Within rev-vdW-DF2, gaseous In(C6H14PSe2)3 (C6H14PSe2 has SMILES CC(C)P(=[Se])([Se-])C(C)C) (from the crystal with space group P21/c, 4 formula units per primitive cell, hypothetical packing copied from the Ga analogue) is found to have a dipole moment of 0.08 D and a mean In-Se bond length of 2.788 Å. SiH3N(CH3)2 adsorbed on Si-terminated CoSi2(111) was studied in detailed balance with unit sticking on r2SCAN+rVV10//rev-vdW-DF2 (remark: the same calculation in rev-vdW-DF2 missed its lab check on binding energies), where its log10 of the desorption rate constant in s⁻¹ (200 °C) equals 6.9, its log10 of the desorption rate constant in s⁻¹ (300 °C) equals 8.8 and its log10 of the desorption rate constant in s⁻¹ (400 °C) equals 10.1. Within HSE06 on r2SCAN geometries, a Zn atom (neighbours O at 1.89, 1.90 and 1.97 Å; nearest metal In at 2.97 Å; 1.92 Å from the defect) at an O vacancy (charge +1; the missing O was bonded to 3 In and 1 Zn; nearest metals Zn at 1.9 Å, In at 2.0 Å, In at 2.4 Å, In at 2.7 Å and Zn at 3.5 Å) in a-InGaZnO (In:Ga:Zn = 2:1:1) (remark: a learned potential made the glass; this form is never the stable one in HSE06) is found to have a net s spin on the atom (in its PAW sphere) of 0.012 electrons, a net p spin on the atom (in its PAW sphere) of 0.027 electrons and a net d spin on the atom (in its PAW sphere) of 0.013 electrons. Within ωB97M-V/C-PCM//B3LYP-D4, neutral aqueous hydrolysis of In(OH)2(H2O)–OIn(OH)2(H2O) (a cluster mimicking In2O3) at the In–O bond (hydrolysis in pure water, 3 additional explicit water molecules) (remark: this method missed its lab check; the change with temperature is unreliable; the metal has fewer neighbors than in many solids, so may react far more easily than its film; the metal may hold too few waters; ωB97M-V's barriers on metals are below measured ones; forms with a further bridge, which can be much lower, were left out) is found to have a log10 of the Eyring rate per bond in s⁻¹ (80 °C, in pure water) of 5.8 and a log10 of the Eyring rate per bond in s⁻¹ (160 °C, in pure water) of 6.9. Within DFT-r2SCAN, Au at an interstitial site (Au_i) in 4H-SiC (charge-state-specific ground-state geometry) (remark: not checked against measurements) is found to have a transition level above valence band (+2/+1) of 0.27 eV, a pressure coefficient of the transition level's height above the valence band (+2/+1) of 3 meV/GPa and a pressure coefficient of the transition level's depth below the conduction band (+2/+1) of 0 meV/GPa. the elementary step CH3C(CH2)(O)C(CH)CH2* + O* → CH3C(CH)(O)C(CH)CH2* + OH* on Ru(10-11) was studied in harmonic transition-state theory on optB88-vdW//rev-vdW-DF2 (remark: the same calculation in rev-vdW-DF2 missed its lab check on barriers), where its log10 of the forward rate constant in s⁻¹ (200 °C, per site at unit coverages) equals -2.5, its log10 of the forward rate constant in s⁻¹ (300 °C, per site at unit coverages) equals 0.3, its log10 of the forward rate constant in s⁻¹ (400 °C, per site at unit coverages) equals 2.2 and its log10 of the backward rate constant in s⁻¹ (300 °C, per site at unit coverages) equals 5.4. Within HSE06 on r2SCAN geometries, an O atom (bonded to 3 In and 1 Ga; 3.20 Å from the defect) at an O vacancy (charge 0; the missing O was bonded to 1 In and 2 Ga; nearest metals In at 1.7 Å, Ga at 1.8 Å, Ga at 2.5 Å, Ga at 3.3 Å and In at 3.4 Å) in amorphous In-Ga oxide (In:Ga = 2:1) (remark: such values missed their lab check; a learned potential made the glass; includes a lasting rearrangement of the glass) is found to have a quadrupole coupling C_Q of ¹⁷O of 3.38 MHz. the gas-phase abstraction Ru(C6H6)(chd) + CH3 → Ru(cyclo[CH2CHCHCHCHCH])(C6H6) + CH4 (chd: 1,3-cyclohexadiene) was studied in ωB97M-V//ωB97X-D3(BJ), where its Eckart tunneling factor at the highest transition state (100 °C) equals 5.3, its Eckart tunneling factor at the highest transition state (200 °C) equals 2.7, its Eckart tunneling factor at the highest transition state (300 °C) equals 1.9 and its Eckart tunneling factor at the highest transition state (400 °C) equals 1.6.